r²SCAN+rVV10 predicts that the (11$\bar{2}$0) PtMnBaO$_6$ surface (space group P312, no. 149) (10.2 Å thick) has a surface formation energy of 1.07 J m-2. HSE06 predicts that the (001) surface of Lu5Ir2 (space group C2/c) (10.4 Å film) (remark: doubtful: it includes the strain energy of another functional's geometry) has a surface formation energy of 1.33 J m-2. LDA gives the (10$\bar{1}$0) Al$_3$CuMg$_3$Ge$_2$ surface (space group P$\bar{6}$2m, no. 189) (5.8 Å thick) (remark: doubtful: it includes the strain energy of another functional's geometry) a surface formation energy of 1.09 J m-2. HSEsol+SOC predicts that the (100) MgRbSb surface (space group P4/nmm, no. 129) (12.1 Å thick) (remark: doubtful: it includes the strain energy of another functional's geometry) has a surface formation energy of 0.45 J m-2. HSE06 gives the (010) surface of In3GaPSb3 (space group Cm) (8.8 Å film) (remark: doubtful: it includes the strain energy of another functional's geometry) a surface formation energy of 0.45 J m-2. LDA gives the (100) O'3-NiNaO$_2$ surface (space group C2/m, no. 12) (5.0 Å thick) (remark: doubtful: it includes the strain energy of another functional's geometry) a surface formation energy of 1.12 J m-2. r2SCAN predicts that the (110) Ni$_5$V surface (space group C2/m, no. 12) (12.5 Å thick) has a surface formation energy of 2.84 J m-2. MACE-MPA-0 (machine-learned potential) gives the (100) ZnAcAsO surface (space group P4/nmm, no. 129) (8.3 Å thick) a surface formation energy of 0.76 J m-2. PET-OMat-S (machine-learned potential) predicts that the (101) FeNaP surface (space group P4/nmm, no. 129) (6.5 Å thick) has a surface formation energy of 1.02 J m-2. HSE06 gives the (110) Al$_3$AgNi$_2$ surface (space group P4/mmm, no. 123) (8.1 Å thick) (remark: doubtful: it includes the strain energy of another functional's geometry) a surface formation energy of 1.45 J m-2. HSE06 predicts that the (10$\bar{1}$1) ThNa$_2$As$_2$ surface (space group P$\bar{3}$m1, no. 164) (17.2 Å thick) has a surface formation energy of 1.38 J m-2. r2SCAN predicts that the (110) GaAgPd$_2$ surface (space group P4/mmm, no. 123) (6.2 Å thick) has a surface formation energy of 1.16 J m-2.